Simulation summary

Q: What does r2SCAN give for a nickel atom occupying an aluminum lattice site (Ni_{Al}) in Fe2CoAl4 [No. 139] (1-in-16 replacement)?
A: The substitution energy E_sub is 1.69 eV.

Q: What does r2SCAN give for the (100) surface plane of ZrTi4Ir [No. 12] (8.1 Å thick film)?
A: The density of states within about 0.2 eV of the Fermi energy is 1.196 states/eV per atom.

Q: What does LDA give for Ba3Au [No. 166]?
A: The heat of formation is -0.22 eV atom⁻¹.

Q: What does BLYP give for NiAg2Cu4 [Cm] (remark: doubtful: it includes the strain energy of another functional's geometry)?
A: The heat of formation is 0.17 eV atom⁻¹.

Task: estimate the PET-MAD-S 1.6 (machine-learned potential) result for ordered Sr0.5Ca0.5AuZn [No. 164].
Answer: V/N 23.6 A^3/atom

Task: estimate the PBEsol result for ordered In0.875Al0.125Sb [No. 1].
Answer: theoretical HOMO-LUMO energy gap ΔEHL 0.000 eV

Q: What does GW (G0W0@PBEsol) give for the (010) surface plane of NaLiTe [No. 62] (4.6 Å thick film)?
A: The theoretical Eg is 3.95 eV.

Task: estimate the r2SCAN+D3(BJ) result for ordered MoSe1.5Te0.5 [No. 6].
Answer: avg. interlayer spacing 6.623 angstrom

Task: estimate the r2SCAN-L result for MnAl2Ge [Cmcm].
Answer: total magnetic moment per atom 0.18 μ_B/atom

Q: What does r2SCAN give for a neutral native hydrogen interstitial (H_{i}) in NaCaIrH6 [No. 216] (supercell of 72 atoms) (remark: doubtful)?
A: The total spin moment per cell is 0.179 μB and the largest local spin magnetic moment μ_spin is 0.009 μB.

Q: What does r2SCAN+D3(BJ)-ATM give for the (10-10) surface plane of ScIn2N3 [No. 164] (8.5 Å thick film)?
A: The theoretical Eg is 0.00 eV.

Q: What does r2SCAN give for the (101) surface plane of MgTi2Pt2 [No. 127] (9.6 Å thick film) (remark: doubtful: the cells may differ in a second way, such as a distortion that only some of them made, so their differences needn't come from the stated change)?
A: The surface energy γ is 1.77 J/m^2.

Q: What does r2SCAN50 give for a vanadium atom occupying a zinc lattice site in ilmenite-type zinc metatitanate [No. 148] (with 25% vanadium)?
A: The theoretical HOMO-LUMO energy gap ΔEHL is 5.764 eV, the total spin moment per cell is 3 μB and the largest local spin magnetic moment μ_spin is 2.448 μB.

Task: estimate the optPBE-vdW result for a molybdenum atom occupying a tantalum lattice site (Mo_{Ta}) (site 1 of 2) in TiTa2NbC4 [No. 99] (1-in-8 replacement) (remark: doubtful).
Answer: substitution energy E_sub 1.40 eV

Q: What does HSE06 give for the (010) surface plane of copper indium sulfide [No. 33] (3.9 Å thick film)?
A: The theoretical Eg is 2.29 eV.
Experiment gives bulk CuInS2 (tetragonal, I-42d) a band gap of 1.5 eV (direct).

Q: What does LDA give for the (110) surface of Ga2SiSe [I-42d] (8.0 Å film)?
A: The EA is 4.32 eV.

Q: What does OFR2 give for Hf2TiRu4Al [No. 47]?
A: The density of states within about 0.4 eV of the Fermi energy is 0.362 states/eV per atom.

Q: What does HSE06 give for a mercury atom occupying a gallium lattice site (Hg_{Ga}) (site 5 of 6) in Ga6NP3As2 [No. 6] (1-in-12 replacement) (remark: doubtful: it includes the strain energy of another functional's geometry)?
A: The substitution energy E_sub is 1.50 eV.

Q: What does r2SCAN give for a neutral cadmium vacancy defect (v_{Cd}) (site 1 of 6) in Cd6HgS3Te4 [No. 160] (supercell of 42 atoms)?
A: The theoretical HOMO-LUMO energy gap ΔEHL is 0.000 eV.

Task: estimate the PBEsol result for LaMnIn5 [P4/mmm].
Answer: V/N 23.9 A^3/atom

Task: estimate the r2SCAN result for U2Ir2Sn [No. 127].
Answer: density of states within about 0.2 eV of the Fermi energy 1.337 states/eV per atom, spin polarization near the Fermi level 48.21 % and largest local spin magnetic moment μ_spin 1.767 μB

Task: estimate the PBEsol result for a (001)-oriented film of RhSb (approximately 10 Å thick, with Ge on the outermost Sb sites).
Answer: theoretical Eg 0.00 eV

Task: estimate the MVS result for the (10-10) surface of ScAl2 [P63/mmc] (13.8 Å film).
Answer: work function Φ 3.76 eV

Task: estimate the PBEsol+DMFT result for the (100) surface of NiSe [P42/mnm] (9.6 Å film).
Answer: theoretical Eg 0.00 eV